Formula	Space group	Case	Theory	Remark	Principal ²⁷Al hyperfine coupling of smallest magnitude [MHz]	Aluminum-27 A-tensor principal value ranked second by magnitude [MHz]	Aluminum-27 A-tensor principal value with the largest magnitude [MHz]
wurtzite aluminum nitride	P6_3mc	B-Y pair (B_{Al}–Y_{Al}), charge -1, spin 1/2, about Cs symmetry, nucleus: Al with 4 N at 1.88 to 1.92 Å and 1 B at 2.39 Å, 2.39 Å from the atom with the most spin, mean of 2 alike	HSE06	the isotropic part lacks core polarization	6.18	-16.7	-16.9